Simulation summary

Compound; System; Method; Remark; Result
C2H2 on α-cristobalite SiO2(101) with 2.4 trimethylsiloxy and 2.4 OH groups per nm²; molecular adsorbate, areal density 0.61 nm⁻²; r²SCAN+rVV10; "not checked against measurements; one of several forms of this termination; at best metastable, as a reacted form is lower in r2SCAN+rVV10"; ΔE_ads (negative means binding) -0.35 eV
H2 adsorbed on the mixed aluminum/nickel-terminated (110) face of NiAl already covered with 8.5 CH3 species per square nanometer; surface cell area 0.94 nm²; r²SCAN+rVV10//rev-vdW-DF2; the same calculation in rev-vdW-DF2 missed its lab check on clean surfaces; "binding energy to the surface (negative if bound) -0.05 eV; adsorption energy difference from the bare surface (positive if weaker) -0.01 eV"
Ti(OiPr)4 adsorbed on bare monoclinic HfO2(-111); molecular adsorbate, areal density 0.57 nm⁻²; RPBE-D3//r²SCAN+rVV10; not checked against measurements; ΔE_ads (negative means binding) -2.91 eV
RuO4 on θ = 0.25 ML O (hcp hollows, 2×2) on Ru(0001); molecular adsorbate, areal density 0.99 nm⁻²; RPA@PBEsol//r²SCAN+rVV10; "not checked against measurements; partly dissociated, with a bond stretched by over 18%; at best metastable, as a reacted form is lower in r2SCAN+rVV10"; ΔE_ads (negative means binding) -3.52 eV
HCOOH adsorbed on β-Si3N4(0001) with 6.0 F and 6.0 NH per nm²; coverage 0.67 per nm², intact; ωB97M-V//r²SCAN+rVV10; not checked against measurements; ΔE_ads (negative means binding) -0.56 eV
AlCl3 adsorbed on Al-terminated RuAl(100) precovered with 3.1 (Cp) per nm²; surface cell area 1.61 nm²; RPBE//rev-vdW-DF2; "the same calculation in rev-vdW-DF2 missed its lab check on clean surfaces; an adsorbed state may be short-lived"; binding energy to the surface (negative if bound) -0.47 eV
OCH3 adsorbed on bare Cu(111); coverage 1.14 per nm², intact; r²SCAN+rVV10; this method missed its lab check; ΔE_ads (negative means binding) -2.71 eV
NH on bare CoSi2(111) terminated by a Si-Co-Si trilayer; molecular adsorbate, areal density 0.91 nm⁻²; RPBE; "not checked against measurements; a bond of the surface opens"; ΔE_ads (negative means binding) -4.23 eV
MgCp2 adsorbed on amorphous InGaZnO4 with 6.9 OH per nm²; molecular adsorbate, areal density 0.86 nm⁻²; r²SCAN+rVV10; "not checked against measurements; partly dissociated, with a bond stretched by over 18%; one small patch, and a learned potential made the glass; the surface is metastable, as it has a lower form; a bond of the surface opens"; ΔE_ads (negative means binding) -2.14 eV
Ir(111) with adsorbed CF4 and no other surface species or termination layer; molecular adsorbate, areal density 0.98 nm⁻²; vdW-DF2; the same calculation in r2SCAN+rVV10 missed its lab check; ΔE_ads (negative means binding) -0.18 eV
WF6/a-Al2O3 with 7.2 surface OH groups per nm²; molecular adsorbate, areal density 0.90 nm⁻²; rev-vdW-DF2//r²SCAN+rVV10; "not checked against measurements; one small patch, and a learned potential made the glass; the surface is metastable, as it has a lower form; a bond of the surface opens"; ΔE_ads (negative means binding) -1.01 eV
XeF2 on Si(100)-(2×1) with each dimer atom capped by a single Cl; molecular adsorbate, areal density 0.85 nm⁻²; HSE06-D3//r²SCAN+rVV10; "not checked against measurements; at best metastable, as a reacted form is lower in r2SCAN+rVV10"; ΔE_ads (negative means binding) -0.22 eV
Pd(111) with adsorbed BCl3 and no other surface species or termination layer; molecular adsorbate, areal density 0.95 nm⁻²; rev-vdW-DF2; the same calculation in r2SCAN+rVV10 missed its lab check; ΔE_ads (negative means binding) -1.26 eV
atomic S adsorbed on bare anatase TiO2(101); coverage 0.86 per nm²; r²SCAN+rVV10; not checked against measurements; ΔE_ads (negative means binding) -1.88 eV
SiHI3 adspecies on the Si termination of C54 TiSi2(111); -; optB88-vdW//rev-vdW-DF2; "the same calculation in rev-vdW-DF2 missed its lab check; some starts fell apart, so it may be short-lived"; "binding energy to the surface (negative if bound) -0.75 eV; ΔE_form with HI, SiH4 and H2 gases as the energy reference -2.82 eV"
Si(nPr)(OMe)3 adsorbed on TiN(111), with a full layer of O in the places of the next N; molecular adsorbate, areal density 0.68 nm⁻²; r²SCAN+rVV10; "not checked against measurements; an idealized termination; a bond of the surface opens"; ΔE_ads (negative means binding) -1.62 eV
cyclo-CH2CH2CH2CH2CHCH adsorption structure on W(110); -; rev-vdW-DF2; this method missed its lab check; "binding energy to the surface (negative if bound) -1.85 eV; formation energy referenced to gas-phase CH4 and H2 3.38 eV"
Rh(acac)(cod) adsorbed on Rh(111) precovered with 2.5 CH3 per nm²; 1.57 nm² cell, acac: acetylacetonate, cod: 1,5-cyclooctadiene; optB88-vdW//rev-vdW-DF2; "the same calculation in rev-vdW-DF2 missed its lab check on clean surfaces; the layer rearranges into a higher form than its reference, and a lower one may exist; the search may have missed a lower arrangement of the layer"; "binding energy to the surface (negative if bound) -3.12 eV; adsorption energy difference from the bare surface (positive if weaker) -0.38 eV"
TiCl4 on hydroxylated β-Ga2O3(010) with 5.8 nm⁻² terminal and 5.8 nm⁻² bridging OH; molecular adsorbate, areal density 0.73 nm⁻²; RPA@PBEsol//r²SCAN+rVV10; not checked against measurements; ΔE_ads (negative means binding) -1.54 eV
atomic Cl adsorbed on bare GaAs(110); coverage 0.74 per nm²; RPBE-D3//r²SCAN+rVV10; the same calculation in r2SCAN+rVV10 missed its lab check; "ΔE_ads (negative means binding) -2.52 eV; adsorption energy with respect to 1/2 Cl2(g) -1.23 eV"
adsorbed SiH3(NiPr2) on hydroxylated bixbyite-type Y2O3(111), 3.1 bridging OH/nm²; molecular adsorbate, areal density 0.52 nm⁻²; ωB97M-V//r²SCAN+rVV10; not checked against measurements; ΔE_ads (negative means binding) -1.45 eV
F2 adsorbed on the fluorinated m-ZrO2(-111) surface with a surface F density of 18.0 nm⁻²; molecular adsorbate, areal density 0.75 nm⁻²; r²SCAN+rVV10; "not checked against measurements; the surface is metastable, as it has a lower form; at best metastable, as a reacted form is lower in r2SCAN+rVV10"; ΔE_ads (negative means binding) -0.22 eV
N2H4 adsorbed on Mo(110) with an Cl precoverage of 8.9 nm⁻²; surface cell area 1.12 nm²; optB88-vdW//rev-vdW-DF2; "the same calculation in rev-vdW-DF2 missed its lab check on clean surfaces; the layer rearranges into a higher form than its reference, and a lower one may exist"; "binding energy to the surface (negative if bound) -0.49 eV; adsorption energy difference from the bare surface (positive if weaker) 1.22 eV"
SiH2Cl2 on Ge(100)-(2×1) with each dimer atom capped by a single Cl; molecular adsorbate, areal density 0.78 nm⁻²; HSE06-D3//r²SCAN+rVV10; not checked against measurements; ΔE_ads (negative means binding) -0.32 eV
AlMe2Cl adsorbed on a free monolayer of MoSe2; coverage 0.66 per nm², intact; ωB97M-V//r²SCAN+rVV10; "not checked against measurements; counts from the monomer, though the vapour can be largely dimers"; ΔE_ads (negative means binding) -0.66 eV